Calculated properties

ZnCa4O5 (I4/mmm), uniaxially strained by +0.8% along [001] by PBE => electron effective mass 0.46 m_0